Calculated properties

crystal & space group & functional & result \\
\hline
Pt5Mg4Sb4 & R3m & r²SCAN & Pt 5d partial density of states at the Fermi level per eV per Pt atom 0.31; Sb 5s partial density of states at the Fermi level per eV per Sb atom 0.050; Sb 5p partial density of states at the Fermi level per eV per Sb atom 0.54 \\
ZnAl2 & Pnma & r²SCAN & Zn 3d partial density of states at the Fermi level per eV per Zn atom 0.016; Al 3p partial density of states at the Fermi level per eV per Al atom 0.27 \\
Au2Pd3Sc & Cmmm & r²SCAN & Sc 3d partial density of states at the Fermi level per eV per Sc atom 0.33; Pd 4d partial density of states at the Fermi level per eV per Pd atom 0.18; Au 5d partial density of states at the Fermi level per eV per Au atom 0.091 \\
Rh2Co5 & C2/c & r²SCAN & Co 3d partial density of states at the Fermi level per eV per Co atom 0.83; Rh 4d partial density of states at the Fermi level per eV per Rh atom 0.45 \\
BiLaSb & Cmcm & r2SCAN+rVV10 & La 5d partial density of states at the Fermi level per eV per La atom 0.35; La 4f partial density of states at the Fermi level per eV per La atom 0.12; Bi 6s partial density of states at the Fermi level per eV per Bi atom 0.013; Bi 6p partial density of states at the Fermi level per eV per Bi atom 0.41; Sb 5s partial density of states at the Fermi level per eV per Sb atom 0.049; Sb 5p partial density of states at the Fermi level per eV per Sb atom 0.34 \\
TaEu2CaO6 & P21/c & r²SCAN & Ca 3d partial density of states at the Fermi level per eV per Ca atom 0.011; Eu 5d partial density of states at the Fermi level per eV per Eu atom 0.018; Eu 4f partial density of states at the Fermi level per eV per Eu atom 4.97; Ta 5d partial density of states at the Fermi level per eV per Ta atom 0.021; O 2p partial density of states at the Fermi level per eV per O atom 0.051 \\
Ga3Ni4V & P4/mmm & r²SCAN & V 3d partial density of states at the Fermi level per eV per V atom 1.07; Ni 3d partial density of states at the Fermi level per eV per Ni atom 0.54; Ga 4s partial density of states at the Fermi level per eV per Ga atom 0.037; Ga 4p partial density of states at the Fermi level per eV per Ga atom 0.21 \\
In5Ca6N & R-3c & r²SCAN & Ca 3d partial density of states at the Fermi level per eV per Ca atom 0.39; In 5s partial density of states at the Fermi level per eV per In atom 0.022; In 5p partial density of states at the Fermi level per eV per In atom 0.55; N 2p partial density of states at the Fermi level per eV per N atom 0.050 \\